Calculated properties

* a-Si3N4 with an areal density of 4.3 per nm² for NH2 and 4.3 per nm² for NH, bis(ethylcyclopentadienyl)ruthenium adsorbed on a full inhibitor layer of HCOOH (bound by HCOOH + NH2* → CHO2* + NH3; 4.3 per nm²), 1.16 nm² supercell: optB88-vdW//r2SCAN+rVV10 (remark: not checked against measurements; one patch of a glass that a learned potential made; the slab has a lower form) E_ads of the molecule (negative = bound) -1.32 eV
* clean TiN(100) surface, RuO4 adsorbed on a full inhibitor layer of HCOOH (bound by HCOOH → CHO2* + ½ H2; 5.6 per nm²), 1.78 nm² supercell: rev-vdW-DF2//r2SCAN+rVV10 (remark: not checked against measurements; its electronic state is in doubt; the adsorbed precursor is ionized, so this holds only at about one per cell) E_ads of the molecule (negative = bound) -0.74 eV
* amorphous Al2O3 with 7.2 OH per nm², (dimethylamino)trimethylsilane adsorbed, 1.11 nm² cell: rev-vdW-DF2//r2SCAN+rVV10 (remark: not checked against measurements; one patch of a glass that a learned potential made; the slab has a lower form) E_ads of the molecule (negative = bound) -1.04 eV
* amorphous SiO2 with 4.1 OH per nm², (1-ethyl-1,4-cyclohexadiene)(ethylbenzene)ruthenium adsorbed on a full inhibitor layer of butylphosphonic acid (bound by BuPO3H2 + OH* → PC4H10O3* + H2O; 3.4 per nm²), less one molecule per cell,, 1.45 nm² cell: optB88-vdW//r2SCAN+rVV10 (remark: not checked against measurements; one patch of a glass that a learned potential made; the slab has a lower form) E_ads of the molecule (negative = bound) -1.44 eV
* bare Mo(110) slab, ethanethiol adsorbed, 1.12 nm² supercell: RPBE//r2SCAN+rVV10 (remark: not checked against measurements) E_ads of the molecule (negative = bound) -0.87 eV
* bare W(110) slab, HfCl4 adsorbed on a full inhibitor layer of ethanethiol (bound by EtSH → C2H5S* + ½ H2; 6.1 per nm²), less one molecule per cell,, 1.48 nm² supercell: r2SCAN+rVV10 (remark: not checked against measurements; it binds more strongly between the inhibitors) E_ads of the molecule (negative = bound) -0.54 eV
* bare Ru(0001) slab, bis(acetylacetonato)dicarbonylruthenium adsorbed on a full inhibitor layer of (dimethylamino)trimethylsilane (bound by SiMe3(NMe2) → SiC5H14N* + ½ H2; 1.9 per nm²), 1.57 nm² supercell: optB88-vdW//r2SCAN+rVV10 (remark: not checked against measurements; the inhibitors move aside, over an unknown barrier) E_ads of the molecule (negative = bound) -1.07 eV
* AlN(0001) with every outermost Al atom capped, 75% by NH2 and 25% by NH3, MoO2Cl2 adsorbed, 1.00 nm² supercell: r2SCAN+rVV10 (remark: not checked against measurements; includes a surface proton's move; the polar slab has an unscreened field) E_ads of the molecule (negative = bound) -0.87 eV
* bare Cu(111) slab, (cyclopentadienyl)tris(dimethylamido)hafnium adsorbed on a full inhibitor layer of butylamine (bound by BuNH2 → C4H10N* + ½ H2; 6.1 per nm²), 1.48 nm² supercell: optB88-vdW//r2SCAN+rVV10 (remark: not checked against measurements) E_ads of the molecule (negative = bound) -0.66 eV
* a-HfO2 with an OH site density of 6.7 sites/nm², tetrakis(dimethylamido)zirconium adsorbed, 1.19 nm² supercell: rev-vdW-DF2//r2SCAN+rVV10 (remark: not checked against measurements; one patch of a glass that a learned potential made) E_ads of the molecule (negative = bound) -0.87 eV